Simulation summary

- orthorhombic ZnSiN2(120) on a layered LiNbO2(0001) substrate: r2SCAN+rVV10 with HSE06 band edges VBO (ZnSiN2 − LiNbO2) -3.44 eV, CBO (ZnSiN2 − LiNbO2) -0.923 eV
- cubic Cu3NbS4(100) on a cubic Ba2MgWO6(100) substrate: r2SCAN+rVV10 with HSE06 band edges VBO (Cu3NbS4 − Ba2MgWO6) 0.400 eV, CBO (Cu3NbS4 − Ba2MgWO6) -1.31 eV